The W_Hf defect in ordered Hf0.5Zr0.5O2 [Pc, no. 7] (net spin 3 μB at charge -1 and 2 μB at charge -2) was studied in DFT-HSE06 (remark: one charge is never the lowest (negative U)), where its generalised configuration coordinate offset ΔQ between the -1 and -2 charge states equals 3.80 amu^½ Å and its largest single-atom relaxation between charge states -1 and -2 equals 0.26 Å. The Ru_i defect in wurtzite gallium mononitride [P63mc, no. 186] (net spin 1 μB at charge +1 and 0 μB at charge 0, in a metastable form at charge 0) was studied in HISS (remark: one charge is never the lowest (negative U)), where its generalised configuration coordinate offset ΔQ between the +1 and 0 charge states equals 6.51 amu^½ Å and its largest single-atom relaxation between charge states +1 and 0 equals 0.45 Å. The Tc_Si defect in 4H-carborundum (on the quasi-cubic site of Si, net spin 2 μB at charge +1 and 1 μB at charge 0) was studied in HISS, where its generalised configuration coordinate offset ΔQ between the +1 and 0 charge states equals 0.69 amu^½ Å and its largest single-atom relaxation between charge states +1 and 0 equals 0.05 Å. Within DFT-HSE06, the Cd_i defect in c-elemental silicon (net spin 1 μB at charge +1 and 0 μB at charge 0, in a metastable form at charge +1) (remark: one charge is never the lowest (negative U)) is found to have a generalised configuration coordinate offset ΔQ between the +1 and 0 charge states of 14.63 amu^½ Å and a largest single-atom relaxation between charge states +1 and 0 of 1.33 Å. Within DFT-r2SCAN, the Nb_Si defect in β-trisilicon tetranitride (net spin 0 μB at charge -3 and 1 μB at charge -4, in a metastable form at charge -3) (remark: one charge is never the lowest (negative U); an unsure charge correction) is found to have a generalised configuration coordinate offset ΔQ between the -3 and -4 charge states of 1.60 amu^½ Å and a largest single-atom relaxation between charge states -3 and -4 of 0.14 Å. Within DFT-r2SCAN, the Ru_i defect in monoclinic hafnium dioxide (net spin 0 μB at charge 0 and 1 μB at charge -1, in a metastable form at charge 0) (remark: one charge is never the lowest (negative U)) is found to have a generalised configuration coordinate offset ΔQ between the 0 and -1 charge states of 4.43 amu^½ Å and a largest single-atom relaxation between charge states 0 and -1 of 0.54 Å. Y on Si's site in alpha-quartz SiO2 [P3221] (net spin 1 μB at charge 0 and 0 μB at charge -1) was studied in HISS (remark: it has rearranged away from the named sites), where its generalised configuration coordinate offset ΔQ between the 0 and -1 charge states equals 11.62 amu^½ Å and its largest single-atom relaxation between charge states 0 and -1 equals 1.01 Å. Within DFT-HSE06, a Si dangling bond (three O back bonds) near the SiO2/Si(001) interface (model 4) (3.8 Å into the amorphous SiO2 from interface 1) (remark: one site in one model; one charge is only metastable; this method missed its lab check; includes rebonding) is found to have a mass-weighted structural difference between the equilibrium geometries in charge states +1 and 0 of 6.2 amu^½ Å. O on P's site in zinc-blende InP [F-43m] (net spin 0 μB at charge +1 and 1 μB at charge 0) was studied in HISS, where its generalised configuration coordinate offset ΔQ between the +1 and 0 charge states equals 1.38 amu^½ Å and its largest single-atom relaxation between charge states +1 and 0 equals 0.05 Å. The v_In–Li_Zn pair in indium gallium zinc oxide [P2/m, no. 10] (with its cations ordered, on the In site with 6 O neighbours at a mean 2.19 Å, net spin 2 μB at charge -2 and 1 μB at charge -3) was studied in DFT-HSE06 (remark: one charge is never the lowest (negative U); the pair isn't bound at some charges), where its generalised configuration coordinate offset ΔQ between the -2 and -3 charge states equals 2.96 amu^½ Å and its largest single-atom relaxation between charge states -2 and -3 equals 0.18 Å. near-interface V_N, Si3N4 on the polar faces of Al0.25Ga0.75N (1.4 Å into the amorphous Si3N4 from interface 2, the N face, (000-1), of Al0.25Ga0.75N against Si3N4, at a site bonded to 3 Si) was studied in DFT-HSE06 (remark: one site in one model; not converged with the cell's size; this method missed its lab check; includes rebonding), where its mass-weighted structural difference between the equilibrium geometries in charge states +1 and -1 equals 11.4 amu^½ Å. Within DFT-HSE06, V_O near the SiO2/4H-SiC(1-100) interface (4.6 Å into the amorphous SiO2 from interface 2, at a site bonded to 2 Si) (remark: one site in one model; not converged with the cell's size; this method missed its lab check; includes rebonding) is found to have a mass-weighted structural difference between the equilibrium geometries in charge states +2 and +1 of 8.4 amu^½ Å. The S_Si defect in zincblende Si0.5Ge0.5 (an ordered alloy, net spin 1 μB at charge +1 and 0 μB at charge 0) was studied in DFT-HSE06, where its generalised configuration coordinate offset ΔQ between the +1 and 0 charge states equals 0.54 amu^½ Å and its largest single-atom relaxation between charge states +1 and 0 equals 0.01 Å. The Al_In defect in bixbyite indium sesquioxide [Ia-3, no. 206] (on the In site with 6 O neighbours at a mean 2.19 Å, net spin 1 μB at charge +1 and 0 μB at charge 0, in a metastable form at charge 0) was studied in HISS, where its generalised configuration coordinate offset ΔQ between the +1 and 0 charge states equals 3.20 amu^½ Å and its largest single-atom relaxation between charge states +1 and 0 equals 0.29 Å. a Ge dangling bond (backed by two O and one Ge) near the interface of GeO2 on Ge(001) (model 2) (1.2 Å into the amorphous GeO2 from interface 1) was studied in DFT-HSE06 (remark: one site in one model; this method missed its lab check; includes rebonding), where its mass-weighted structural difference between the equilibrium geometries in charge states +1 and -1 equals 20.0 amu^½ Å. The v_C defect in diamond (carbon) (net spin 0 μB at charge 0 and 1 μB at charge -1, in a metastable form at charge -1) was studied in DFT-r2SCAN (remark: the spin is unsure; may be a broken-symmetry spin state), where its generalised configuration coordinate offset ΔQ between the 0 and -1 charge states equals 0.36 amu^½ Å and its largest single-atom relaxation between charge states 0 and -1 equals 0.04 Å. The v_Al–Y_Al pair in wurtzite aluminium nitride [P63mc, no. 186] (net spin 3 μB at charge 0 and 2 μB at charge -1) was studied in DFT-HSE06 (remark: the spin is unsure), where its generalised configuration coordinate offset ΔQ between the 0 and -1 charge states equals 1.32 amu^½ Å and its largest single-atom relaxation between charge states 0 and -1 equals 0.15 Å. Within HISS, the Rh_Zr defect in monoclinic zirconium oxide [P21/c, no. 14] (net spin 2 μB at charge +1 and 1 μB at charge 0) is found to have a generalised configuration coordinate offset ΔQ between the +1 and 0 charge states of 2.47 amu^½ Å and a largest single-atom relaxation between charge states +1 and 0 of 0.24 Å.